First-principles data

Chromium substituting for aluminum (Cr_Al) in aluminum nitride (charge +1, 2 unpaired electrons) was studied in GGA-PBEsol, where its shortest Cr–N distance around Cr (×3) equals 1.86 angstrom, its radial force constant k_r between Cr and each of its 3 nearest N neighbours equals 11.2 eV/Å², its separation between chromium and its 4th closest neighboring nitrogen atom equals 1.88 angstrom and its Cr–N stretching force constant for the 4th nearest N atom equals 9.5 eV/Å².